Task: estimate the r2SCAN+rVV10 result for the (20-1) facet of Sn4Se3S2 (C2/m) (outermost layer half a layer of Sn, subsurface S).
Answer: work function 4.43 eV

Q: What does r²SCAN give for the (100) facet of ReMgSr2O6 (I4/m) (outermost layer O, subsurface O)?
A: The work function is 3.75 eV.

Task: estimate the r²SCAN result for the (10-11) facet of Ni7Co2 (P-31m) (outermost layer CoNi2, subsurface 3 Ni).
Answer: work function 4.50 eV

Task: estimate the r²SCAN result for the (31-3) facet of Ga2In5Mg5 (C2/m) (outermost layer Ga2In5Mg5, subsurface Ga2In5Mg5).
Answer: work function 3.80 eV

Task: estimate the r²SCAN result for the (110) facet of WVO4 (Cmmm) (outermost layer O, subsurface W).
Answer: work function 5.63 eV

Q: What does r²SCAN give for the (010) facet of Pt3Fe2 (Fdd2) (outermost layer Pt, subsurface Fe)?
A: The work function is 4.51 eV.

Task: estimate the r²SCAN result for the (10-11) facet of Be17Nb2 (R-3m) (outermost layer half a layer of Be, subsurface Be and 4 Be).
Answer: work function 4.72 eV

Q: What does r²SCAN give for the (100) facet of Ru3Ta (Pm-3m) (outermost layer TaRu, subsurface 2 Ru)?
A: The work function is 4.87 eV.